Computed values

[PBEsol+SOC] orthorhombic FeMnMo2V4 (space group Pmm2, orthorhombic) (remark: doubtful: it includes the strain energy of another functional's geometry): energy of mixing from V2MoMn and V2MoFe in the Pmma structure = -17.20 meV/atom